First-principles data

When a surface Hf atom (bonded to 6 O and H, and to C of the adsorbate; 1.5 Å below the adsorbate-free surface's top heavy atom; one of 2 alike) beside intact adsorbed AlMe3 on OH-terminated m-HfO2(-111) (terminal OH: 2.3 nm⁻², bridging OH: 2.3 nm⁻²) (coverage 0.76 per nm²) is calculated with r2SCAN ΔSCF on r2SCAN+rVV10 geometries (remark: its lab check passed, but had no case like this; less sure for a transition metal in a compound), the Hf 4f7/2 chemical shift referenced to the substrate's own Hf 4f7/2 line is 0.02 eV, the Hf 4f7/2 initial-state shift vs. the substrate line is -0.02 eV and the Hf 4f7/2 final-state shift vs. the substrate line is 0.04 eV.